DFT results

When the (11-20) surface of Ga5N2PAs2 (R3m) (5.5 Å film) is calculated with HSEsol (remark: doubtful: it includes the strain energy of another functional's geometry), the surface energy is 0.62 J/m2. When the (100) tetragonal BaMnCoP2 surface (I-4m2) (d_slab = 7.6 Å) is calculated with GGA-PBEsol, the surface energy is 1.50 J/m2.